Calculated properties

Calculations on 193Ir Mössbauer spectroscopy of lanthanum iridium antimonide La₆IrSb₂ (No. 189) with r2SCAN+rVV10 yield a quadrupole splitting ΔEQ of Ir of 3.61 mm/s, a principal component of the electric field gradient at the iridium site of 23.0 ×10²¹ V/m² and an EFG asymmetry (Ir) of 0.33.

Calculations on the 193Ir Mössbauer spectrum of CaNbIr (P4/nmm) with r²SCAN yield a quadrupole splitting ΔEQ of Ir of -2.18 mm/s, a principal component of the electric field gradient at the iridium site of -14.1 ×10²¹ V/m² and an EFG asymmetry (Ir) of 0.00.

Calculations on 193Ir Mössbauer spectroscopy of intermetallic FeNi₂Ir (No. 59) with r²SCAN yield a quadrupole splitting ΔEQ of Ir of -0.81 mm/s, a principal component of the electric field gradient at the iridium site of -5.16 ×10²¹ V/m² and an EFG asymmetry (Ir) of 0.27.

Calculations on 193Ir Mössbauer spectroscopy of intermetallic TiIrPtAl (No. 119) with r²SCAN yield a quadrupole splitting ΔEQ of Ir of -1.18 mm/s, a principal component of the electric field gradient at the iridium site of -7.67 ×10²¹ V/m² and an EFG asymmetry (Ir) of 0.00.

With r²SCAN, we obtain for the 197Au Mössbauer spectrum of Nb2IrAu (P4/mmm) a quadrupole splitting ΔEQ of Au of -2.42 mm/s, a principal component of the electric field gradient at the gold site of -22.8 ×10²¹ V/m² and an EFG asymmetry (Au) of 0.00.

Calculations on 197Au Mössbauer spectroscopy of intermetallic ZrTi₂Au (No. 131) with r²SCAN yield a quadrupole splitting ΔEQ of Au of -0.34 mm/s, a principal component of the electric field gradient at the gold site of -3.09 ×10²¹ V/m² and an EFG asymmetry (Au) of 0.39.

Calculations on 193Ir Mössbauer spectroscopy of MgGeIrO₆ (No. 163) with r²SCAN yield a quadrupole splitting ΔEQ of Ir of 1.06 mm/s, a principal component of the electric field gradient at the iridium site of 6.84 ×10²¹ V/m² and an EFG asymmetry (Ir) of 0.07.

Calculations on 197Au Mössbauer spectroscopy of cadmium gold fluoride CdAu₂F₁₂ (No. 15) with r²SCAN yield a quadrupole splitting ΔEQ of Au of -0.28 mm/s, a principal component of the electric field gradient at the gold site of -2.59 ×10²¹ V/m² and an EFG asymmetry (Au) of 0.48.

Calculations on 197Au Mössbauer spectroscopy of intermetallic Sc₂Mg₃Ag₂Au (No. 115) with r²SCAN yield a quadrupole splitting ΔEQ of Au of 0.32 mm/s, a principal component of the electric field gradient at the gold site of 3.06 ×10²¹ V/m² and an EFG asymmetry (Au) of 0.00.

Calculations on the 193Ir Mössbauer spectrum of YbIr2 (Fd-3m) with r²SCAN yield a quadrupole splitting ΔEQ of Ir of -3.06 mm/s, a principal component of the electric field gradient at the iridium site of -19.8 ×10²¹ V/m² and an EFG asymmetry (Ir) of 0.01.

With r²SCAN, we obtain for 193Ir Mössbauer spectroscopy of calcium cobalt iridium germanide CaCoIrGe₂ (No. 119) a quadrupole splitting ΔEQ of Ir of 0.50 mm/s, a principal component of the electric field gradient at the iridium site of 3.21 ×10²¹ V/m² and an EFG asymmetry (Ir) of 0.11.

With r²SCAN, we obtain for the 193Ir Mössbauer spectrum of Ti3Ni2Ir (Cmmm) a quadrupole splitting ΔEQ of Ir of -1.87 mm/s, a principal component of the electric field gradient at the iridium site of -11.2 ×10²¹ V/m² and an EFG asymmetry (Ir) of 0.70.